DFT results

At the MACE-MPA-0 (machine-learned potential) level, Pb3Sn2SSe4 (R3m) shows an energy of formation of -0.5 eV/atom. At the HSEsol level, the (100) surface of orthorhombic La4N2Se3 (No. 58) (film thickness 10.8 Å) shows a calculated band gap of 1.6 eV.